Computed values

* Cu2Ni3Sn2 [C2/m], (001) surface, 4.8 Å film: DFT-LDA density of states within about 0.2 eV of the Fermi level 0.779 states/eV per atom
* tetragonal MoAs(110) slab [I4₁md, No. 109], 8.2 Å film: GGA-PBEsol density of states within about 0.2 eV of the Fermi level 0.991 states/eV per atom